Simulation summary

Calculations on FeMn [No. 123] with LDA yield a DOS near EF (about ±0.4 eV) of 1.477 states/eV per atom, a VRH shear modulus G of 171.4 GPa, an E_Hill of 440.4 GPa, a ν_VRH of 0.285, a longitudinal sound speed in the polycrystalline material of 7.801 km/s and a S-wave velocity of the polycrystalline material of 4.281 km/s.
Calculations on NiMnCo4Fe6 [No. 12] with PBEsol yield a DOS near EF (about ±0.4 eV) of 0.979 states/eV per atom, a DOS spin polarization near EF of -31.25 %, a VRH shear modulus G of 90.79 GPa, an E_Hill of 237.5 GPa, a highest spin magnetic moment among all atomic sites of 2.706 μ_B and a ν_VRH of 0.308.
Calculations on GaBAsSb [No. 156] with r2SCAN+D4 (remark: doubtful) yield a DOS near EF (about ±0.4 eV) of 0.105 states/eV per atom.
Calculations on Ta10SiGe [C2/m] with r²SCAN yield a DOS near EF (about ±0.4 eV) of 0.729 states/eV per atom, a VRH shear modulus G of 65.11 GPa, an E_Hill of 176.5 GPa, an ω_max(Γ) of the simulation cell of 305.2 cm⁻¹, a ν_VRH of 0.355 and a longitudinal sound speed in the polycrystalline material of 4.364 km/s.
Calculations on V6MoW3 [Amm2] with PBEsol yield a DOS near EF (about ±0.4 eV) of 1.035 states/eV per atom, an ω_max(Γ) of the simulation cell of 300.8 cm⁻¹ and a ΔE_mix vs. I4/mmm V3W2 and I4/mmm V3Mo2 of 1.095 meV per atom.
Calculations on CuZn2CoMg2 [No. 12] with PBEsol yield a DOS near EF (about ±0.4 eV) of 0.466 states/eV per atom, a VRH shear modulus G of 54.29 GPa, an E_Hill of 138.6 GPa, an ω_max(Γ) of the simulation cell of 318.6 cm⁻¹, a ΔE_mix vs. R-3m Mg2CoZn3 and R-3m Mg2CoCu3 of -28.03 meV per atom and a ν_VRH of 0.276.
Calculations on Ta2CSeTe [No. 8] with rVV10 yield a DOS near EF (about ±0.4 eV) of 0.227 states/eV per atom.
Calculations on Sn2Pb3Se6 [C2] (on the lattice of Sn2Ge3Se6) with HSE03 yield a DOS near EF (about ±0.4 eV) of 0.207 states/eV per atom.